DFT results

* Ru3Rh (Pmm2): WC density of states within about 0.2 eV of the Fermi energy 0.900 states/eV per atom, average Fermi velocity 5.050 10⁵ m/s
* Al2Nb (I4/mmm, no. 139), under an applied pressure of 9 GPa: r²SCAN average volume per atom 15.3 Å³ per atom
* ordered CdS0.5Te0.5 (P4/mmm, no. 123): CHGNet 0.3.0 (machine-learned potential) lowest q = 0 optical phonon frequency ν_opt (minus sign if imaginary) -111.5 1/cm
* TiNi4GeO8 (F-43m, no. 216): LDA (remark: not the ground state; doubtful: it includes the strain energy of another functional's geometry) ΔE_f -1.71 eV per atom
* Y5Si3Ge (P6_3/mcm, no. 193): PBE average volume per atom 23.4 Å³ per atom
* MoW2O9 (Cmmm, no. 65), (010) in-plane biaxial strain of -1%: PET-MAD-S 1.6 (machine-learned potential) strain-induced change in total energy 4.426 meV atom⁻¹, avg. in-plane stress (+ = tension) -4.798 GPa
* Fe2MnNiB4 (Pm): PBE total magnetic moment per atom 0.41 μB/atom
* Nb4C3N (Pm-3m): LDA (remark: doubtful) density of states within about 0.2 eV of the Fermi energy 0.367 states/eV per atom
* Mg2SnBr6, sheet, -1.5% biaxial strain in its plane: HSE06@PBE computed E_gap 3.65 eV
* TiPrO3 (R-3c, no. 167), (0001) in-plane biaxial strain of +1%: PET-OMat-S (machine-learned potential) average volume per atom 12.5 Å³ per atom
* BaCa2Sb2 (Cmc21), on the lattice of BaCa2As2: PBEsol ⟨d_NN⟩ 3.032 angstrom, average Sb-site bond length (first coordination sphere) 3.116 angstrom
* ordered Ge1.5Si1.5N4 (Pm, no. 6): GLLB-SC directionally averaged hole effective mass (harmonic mean) 1.449 m_0
* NiCoPI (P3m1, no. 156): LDA average volume per atom 18.6 Å³ per atom
* Li2SbBiO6 (R3, no. 146): AM05 (remark: doubtful: it includes the strain energy of another functional's geometry) ΔE_f -1.38 eV per atom
* TiMoN2 (P-6m2), +0.8% biaxial strain in the (0001) plane: PBE density of states within about 0.2 eV of the Fermi energy 0.358 states/eV per atom, average Fermi velocity 1.992 10⁵ m/s, strain-induced change in total energy 2.802 meV atom⁻¹, avg. in-plane stress (+ = tension) 5.584 GPa
* TiMgS3 (P1, no. 1), applied [100]–[010] shear of +0.75%: MACE-MPA-0 (machine-learned potential) strain-induced change in total energy 0.118 meV atom⁻¹, shearing stress (τ) 0.233 GPa
* ordered Sn0.375Si0.125Ge0.5 (P3m1, no. 156), (11-20) in-plane biaxial strain of -0.5%: PBE out-of-plane strain normal to (11-20) 0.868 %
* Sb2GaAs3 (I-4m2, no. 119): r²SCAN density of states within about 0.2 eV of the Fermi energy 0.267 states/eV per atom
* antifluorite Li2Te, uniaxial [001] strain of -4.5%, laterally clamped: HSE06@PBE computed E_gap 2.82 eV
* InS (Fm-3m, no. 225): LDA (VWN) density of states within about 0.2 eV of the Fermi energy 0.494 states/eV per atom, average Fermi velocity 7.819 10⁵ m/s
* MoTa5C3N3 (Imm2, no. 44): PET-OMat-S (machine-learned potential) K_0 291 GPa
* Tm3Fe2Si3 (Cmcm): PBE cell parameter a 4.054 angstrom, b 10.34 angstrom, lattice parameter c 13.43 angstrom
* Zr2SrPbO6 (P4/mmm, no. 123), in the PbSrTi2O6 lattice: SCAN (remark: doubtful) effective mass of electrons 0.85 m_0
* Y2ScBiO6 (R3): PBE average volume per atom 14.6 Å³ per atom